Calculated properties

Task: estimate the r2SCAN molecular dynamics result for the recoil ejection of HfCl from the surface of amorphous HfO2 surface with 6.7 nm⁻² OH, modified by OH→Cl replacement at 5.0 nm⁻² (HfCl launched outward along the surface normal with 13.25 eV, all its atoms moving at one velocity, 3 Hf-O and 2 Hf-Cl surface bonds, Hf 2.36 Å below the highest atom, 1.19 nm² cell at 0 K, single run) (remark: may be off, as the trajectory didn't conserve energy well; a learned potential made the glass).
Answer: gain in potential energy (at 200.73 fs) 10.50 eV and gain in potential energy (at 265.23 fs) 9.86 eV